[r2SCAN] Mo2TaN3 in Pmn21, no spin: V/N = 10 Å³/atom
[r2SCAN] BaB5O4 in Pmn21: calculated Eg^dir = 1.01 eV
[r2SCAN] Pd2Nb4Ca in P-1: ρ = 8.03 g cm⁻³, energy relative to competing phases = 62 meV/atom, E_coh per atom = 5.40 eV/atom, DOS at the Fermi level = 0.95 per eV per atom
[r2SCAN] Cr4LuSi2 in Pnnm (remark: the magnetic order is undecided): magnetic moment = 0.1 μB per atom
[the RPA on the spins' coupling (on r2SCAN+U's orbitals)] MoScO4 in Pbcn (remark: too small to rank the orders): RPA ferromagnetic stabilization energy = -1 meV per magnetic atom
[the RPA on formation and cohesion (on r2SCAN's orbitals)] zinc-blende indium monoarsenide (remark: from grey As): energy of formation from the elements within the RPA = -0.31 eV/atom [measured: formation enthalpy -57.7 kJ/mol (zincblende, 300 K)]
[r2SCAN+rVV10] Bi2YSbTe6 in P2/m: V/N = 35 Å³/atom
[HSE06] Cs2AgO4N in Pca21: calculated Eg^dir = 2.35 eV